[DFT-r2SCAN] cubic SbV₃ (space group Pm3̄m): ρ = 7.60 g/cm^3, formation energy ΔE_cp relative to the most competing phases = 130 meV/atom, E_coh per atom = 4.29 eV atom⁻¹, DOS at E_F = 0.34 per eV per atom
[DFT-r2SCAN] orthorhombic C₂NTi₃ (space group Immm): ρ = 5.08 g/cm^3, formation energy ΔE_cp relative to the most competing phases = -5 meV/atom, E_coh per atom = 7.01 eV atom⁻¹, DOS at E_F = 0.25 per eV per atom
[DFT-r2SCAN] monoclinic Cr₂NiS₄ (space group C2/m): ρ = 4.28 g/cm^3, formation energy ΔE_cp relative to the most competing phases = 10 meV/atom, E_coh per atom = 4.24 eV atom⁻¹
[r2SCAN+D4] ZrTi4N2 (space group R-3m): ρ = 5.32 g/cm^3, formation energy ΔE_cp relative to the most competing phases = 102 meV/atom, DOS at E_F = 0.90 per eV per atom
[DFT-r2SCAN] rhombohedral C₄HfZr₃ (space group R3̄m): ρ = 8.03 g/cm^3, formation energy ΔE_cp relative to the most competing phases = 2 meV/atom, E_coh per atom = 7.76 eV atom⁻¹, DOS at E_F = 0.12 per eV per atom
[DFT-r2SCAN] rhombohedral Hg₂Ni₃S₂ (space group R3̄m): ρ = 9.11 g/cm^3, formation energy ΔE_cp relative to the most competing phases = 19 meV/atom, DOS at E_F = 0.43 per eV per atom
[DFT-r2SCAN] Zr2MoIn (space group P4/mmm): ρ = 7.98 g/cm^3, formation energy ΔE_cp relative to the most competing phases = 10 meV/atom, E_coh per atom = 5.12 eV atom⁻¹, DOS at E_F = 0.55 per eV per atom
[DFT-r2SCAN] monoclinic Gd₅O₁₂Y₃ (space group C2): ρ = 6.69 g/cm^3, formation energy ΔE_cp relative to the most competing phases = 1 meV/atom, E_coh per atom = 7.10 eV atom⁻¹
[r2SCAN+rVV10] Cu2HgGeTe3S (space group Cm): ρ = 6.54 g/cm^3, formation energy ΔE_cp relative to the most competing phases = 36 meV/atom, E_coh per atom = 3.12 eV atom⁻¹
[DFT-r2SCAN] monoclinic Cu₂Nb₄O₁₁ (space group Cc): ρ = 5.31 g/cm^3, formation energy ΔE_cp relative to the most competing phases = 41 meV/atom, E_coh per atom = 6.24 eV atom⁻¹
[DFT-r2SCAN] MnNi5 (space group C2/m): ρ = 8.76 g/cm^3, formation energy ΔE_cp relative to the most competing phases = 45 meV/atom, E_coh per atom = 4.51 eV atom⁻¹, DOS at E_F = 0.79 per eV per atom
[r2SCAN+rVV10] monoclinic Ag₂CdS₃SeSn (space group Cm): ρ = 5.18 g/cm^3, formation energy ΔE_cp relative to the most competing phases = 23 meV/atom, E_coh per atom = 3.28 eV atom⁻¹